Computed values

| Formula | Space group | Case | Method | Remark | Result |
|---|---|---|---|---|---|
| Ni2MnGa | I4/mmm | (100) surface, 5.7 Å film | DFT (PBE) | - | average DOS within approximately ±0.2 eV of the Fermi level 0.670 states/eV per atom; degree of spin polarisation around EF -32.00 %; highest spin magnetic moment among all atomic sites 3.797 Bohr magnetons |
| CoTiSi | Pnma, no. 62 | (1 0 0) face, 6.1 Å thick layer | DFT (r2SCAN) | - | work function φ 4.70 eV |
| ordered Sr0.75Ca0.25Mg2 | P3m1, no. 156 | - | DFT (PBE) | - | crystal density 2.251 g/cm3; average nearest-neighbor distance 3.333 Å; lattice parameter a 6.425 Å; c lattice constant 10.27 Å; mean nearest-neighbour (NN) distance of calcium for a coordination number of 16 3.766 Å; mean nearest-neighbour (NN) distance of strontium for a coordination number of 16 3.785 Å |
| wurtzite cadmium telluride | - | neutral cadmium interstitial, calculated in a cell of 36 atoms | DFT (r2SCAN) | - | maximum atomic displacement in the host lattice 0.125 Å |
| WSTe | P-3m1, no. 164 | - | HSE06@PBE | - | theoretical Eg^dir 2.049 eV |
| ordered Sr0.5Ca0.5TiO3 | I-42m, no. 121 | - | r2SCAN+D3(BJ)-ATM | - | volume 11.5 A^3/atom |
| Ga3Ni2 | P-3m1, no. 164 | - | DFT (PBEsol) | doubtful: it includes the strain energy of another functional's geometry | enthalpy of formation -0.43 eV atom⁻¹ |
| GeSe2 | Fdd2 | - | SevenNet-l3i5 (machine-learned potential) | - | volume 34.1 A^3/atom |